DFT results

1. monoclinic ordered Ge1.5Sn0.5SiN4 [C2]: WC (remark: doubtful: it includes the strain energy of another functional's geometry) energy of mixing from Ge3Si3N8 and Ge3Sn3N8 in the C2 structure 17.04 meV/atom